DFT results

crystal & case & theory & max. KE of any other atom (E$_{PKA}$ = 6.91 eV) [eV] & max. KE of any other atom (E$_{PKA}$ = 8.29 eV) [eV] & max. KE of any other atom (E$_{PKA}$ = 9.95 eV) [eV] & max. KE of any other atom (E$_{PKA}$ = 10.9 eV) [eV] & max. KE of any other atom (E$_{PKA}$ = 11.9 eV) [eV] \\
\hline
Sb2Te3 & recoiling Te atom, tetradymite structure, bonded to 3 Sb, 140-atom cell at 0 K, at r2SCAN+rVV10's lattice, kicked about 3° off [0001], 53° from pointing at a bonded neighbour, on a line that passes 2.3 Å from the Te atom 3.8 Å ahead & r²SCAN molecular dynamics & 0.7 & 0.7 & 0.8 & 0.8 & 1.0 \\